Computed values

tetragonal Ba$_5$Mg$_4$Ga [P4/mmm, No. 123]
functional: r2SCAN
mean atomic volume: 40.1 Å^3/atom